First-principles data

* calcite-type NiCO3: DFT (r2SCAN) cohesive energy per atom 5.57 eV per atom
* CoCO3 in #167: r²SCAN+rVV10 cohesive energy per atom 5.68 eV per atom
* rock-salt LaN: DFT (r2SCAN) cohesive energy per atom 5.88 eV per atom; vs experiment: cohesive energy = 6.26 eV per atom
* beta-GeS2 in #14: r²SCAN+rVV10 cohesive energy per atom 3.80 eV per atom; vs experiment: GeS2 (phase not stated): cohesive energy = 3.63 eV per atom (heats of formation)
* KAg2PS4 in #121: r²SCAN+rVV10 cohesive energy per atom 3.48 eV per atom
* calcite-type CdCO3, on the r2SCAN structure: AFQMC cohesive energy per atom 4.89 eV per atom
* beta-NaFeO2-type LiGaS2: DFT (r2SCAN) cohesive energy per atom 3.76 eV per atom
* D022 NbAl3: DFT (r2SCAN) cohesive energy per atom 4.79 eV per atom
* hexagonal Na3Sb in #194: r²SCAN+rVV10 cohesive energy per atom 2.11 eV per atom
* A15 Nb3Al in #223: r²SCAN+rVV10 cohesive energy per atom 6.23 eV per atom
* rock-salt SrS, on the r2SCAN+rVV10 structure: diffusion Monte Carlo cohesive energy per atom 4.73 eV per atom; vs experiment: cohesive energy = 218.4 kcal/mol (experimental atomization energy per formula unit)
* chalcopyrite ZnSnP2 in #122: r²SCAN+rVV10 cohesive energy per atom 3.33 eV per atom
* K2EuSiSe5 in #14: r²SCAN+rVV10 cohesive energy per atom 3.79 eV per atom
* Y3Fe5O12 in Ia-3d: DFT (r2SCAN) cohesive energy per atom 6.02 eV per atom
* YAG (Y3Al5O12) in Ia-3d: DFT (r2SCAN) cohesive energy per atom 6.79 eV per atom
* Cr23C6 in Fm-3m: DFT (r2SCAN) cohesive energy per atom 4.25 eV per atom; vs experiment: cohesive energy = 5.02 eV per atom (cubic, atomization energy from thermochemical data at 298 K)
* Ag8SiS6 in #33: DFT (r2SCAN) (remark: it relaxed far from the starting structure) cohesive energy per atom 3.31 eV per atom
* rock-salt YS in #225: r²SCAN+rVV10 cohesive energy per atom 6.02 eV per atom
* MnP-type IrSi: r²SCAN+rVV10 cohesive energy per atom 6.93 eV per atom
* Pb in #225: r²SCAN+rVV10 cohesive energy per atom 3.10 eV per atom; vs experiment: cohesive energy = 47.5 kcal/mol (heat of sublimation)
* BaSn2S5 in #56: r²SCAN+rVV10 cohesive energy per atom 4.11 eV per atom
* KGaSnSe4 in #23: DFT (r2SCAN) cohesive energy per atom 3.27 eV per atom
* anglesite (PbSO4) in Pnma: DFT (r2SCAN) cohesive energy per atom 4.44 eV per atom; vs experiment: cohesive energy = 2390.4 kJ/mol (298.15 K, atomisation enthalpy at 298 K)
* SiS2-type BeCl2: DFT (r2SCAN) cohesive energy per atom 3.77 eV per atom; vs experiment: BeCl2 (phase not stated): cohesive energy = 1058.1 kJ/mol, or 3.6555 eV per atom (298.15 K, enthalpy of atomisation at 298 K)
* PdH in Fm-3m: r²SCAN+rVV10 cohesive energy per atom 3.47 eV per atom; vs experiment: cohesive energy = 3.29 eV per atom
* Rb4Ge(P2S6)2 in C2/c: DFT (r2SCAN) cohesive energy per atom 3.46 eV per atom
* delafossite CuInO2: DFT (r2SCAN) cohesive energy per atom 4.32 eV per atom
* chalcopyrite MnGeAs2: r²SCAN+rVV10 cohesive energy per atom 3.59 eV per atom
* Ta4AlC3 in #194: r²SCAN+rVV10 cohesive energy per atom 8.13 eV per atom
* KH3Se2O6 in #60: r²SCAN+rVV10 cohesive energy per atom 3.67 eV per atom
* C15 ZrCr2 in Fd-3m: DFT (r2SCAN) cohesive energy per atom 4.10 eV per atom
* Cs2AgBiCl6 double perovskite in #225: DFT (r2SCAN) cohesive energy per atom 3.02 eV per atom